First-principles data

| Formula | System | Theory | Remark | net adsorbate charge (Bader partitioning of the electron density) [e] | Work function shift upon adsorption [eV] | Highest harmonic wavenumber of the adsorbate [cm⁻¹] |
|---|---|---|---|---|---|---|
| CH₂CNC adsorbed on Ru(0001) with an N precoverage of 3.9 nm⁻² | cell cross-section 1.02 nm^2 | rev-vdW-DF2 | the layer rearranges into a higher form than its reference, and a lower one may exist; the search may have missed a lower arrangement of the layer | -0.82 | -0.09 | 3064 |